crystal; symmetry; system; functional; result; measured
SnZn₂O₄; Cmmm; -; PBEsol; ΔEf -1.54 eV atom⁻¹; -
AgSr₂As; Fm3̄m; -; r²SCAN+D3(BJ); calculated bandgap 0.24 eV; -
Ge2SO3; P21; -; SevenNet-0 (machine-learned potential); mean atomic volume 18.1 A^3/atom; -
Kr; Pm3̄n; at 6 GPa; ωB97X; calculated bandgap 13.15 eV; Kr (solid, Fm-3m) at ambient pressure: band gap = 11.6 eV (single crystal)